Crystal & Case & Functional & Remark & Result \\
\hline
α-cristobalite SiO2(101) slab terminated by 4.9 single Si–OH groups per nm² of surface & etch step (*O)2Si(OH)2 + H2O(g) + NH3(g) → (*O)Si(OH)3 + *OH + NH3(g) (H2O breaking the Si-O back bond, with NH3 as the proton's relay; once the site has reacted with 1 H2O), computational cell spanning 1.63 nm² in the surface plane & rev-vdW-DF2//r²SCAN+rVV10 & not checked against measurements & ΔE_ads of the co-adsorbed reactant pair (negative if favorable) -1.31 eV; ΔE (separated reactants → separated products) -0.08 eV; reaction energy from separated reactants to separated products at the most favorable site found -0.31 eV; relative energy of the adsorbed product state (separated reactants = 0) -0.84 eV \\
β-Si3N4(10-10) with 4.5 NH2 and 4.5 NH per nm² & etch step (*N)2SiF2 + HF(g) + NH3(g) → (*N)SiF3 + *NH + NH3(g) (HF breaking the Si-N back bond, with NH3 as the proton's relay; once the site has reacted with 1 HF), 1.32 nm² cell & ωB97M-V//r²SCAN+rVV10 with a CCSD(T) cluster correction & not checked against measurements & pre-reaction coadsorption energy of both molecules, negative when bound -1.23 eV; ΔE_rxn (separated reactants → separated products) -0.94 eV; reaction energy with products still adsorbed, relative to the separated reactants -1.32 eV; desorption energy of the volatile product 0.37 eV \\
Si(111) with every top Si atom bearing a single H & etch step (*Si)SiHF2 + HF(g) + H2O(g) → *SiH + H2O(g) + SiHF3(g) (HF breaking the last Si-Si back bond, with H2O as the proton's relay), simulation cell with a 1.15 nm² cross-section parallel to the surface & ωB97M-V//r²SCAN+rVV10 & not checked against measurements & pre-reaction coadsorption energy of both molecules, negative when bound -0.79 eV; ΔE_rxn (separated reactants → separated products) -1.44 eV; reaction energy with products still adsorbed, relative to the separated reactants -1.80 eV; energy required to desorb both product molecules into the gas phase 0.36 eV \\
H-terminated Si0.5Ge0.5(100)-(2×1) with one H per dimer atom & etch step (*Si)2Ge(OH)2 + H2O(g) + H2O(g) → (*Si)Ge(OH)3 + *SiH + H2O(g) (H2O breaking the Ge-Si back bond, with a second H2O as the proton's relay; once the site has reacted with 1 H2O), Ge site with initial bond lengths Ge-O 1.79, 1.81 Å and Ge-Si 2.40, 2.41 Å, breaking the 2.40 Å bond, 1.22 nm² cell & HSE06-D3(BJ)//r²SCAN+rVV10 & not checked against measurements; one random arrangement of the alloy & ΔE_ads of the co-adsorbed reactant pair (negative if favorable) -1.04 eV; ΔE (separated reactants → separated products) 0.17 eV; reaction energy from separated reactants to separated products at the most favorable site found 0.09 eV; relative energy of the adsorbed product state (separated reactants = 0) -0.27 eV; desorption energy E_des of the volatile product 0.44 eV \\